[rev-vdW-DF2] Ru adatom bearing a cyclic CCH2CH2CHCHCH2CH2CH ligand on Ru(0001): shortest bond from adsorbate Ru to surface Ru = 2.40 Å, shortest bond from adsorbate C to surface Ru = 2.08 Å, shortest bond from adsorbate H to surface Ru = 1.99 Å, longest Ru-C bond length within the adsorbate = 2.26 Å, longest C-C bond length within the adsorbate = 1.56 Å, C-H bond length within the adsorbate = 1.17 Å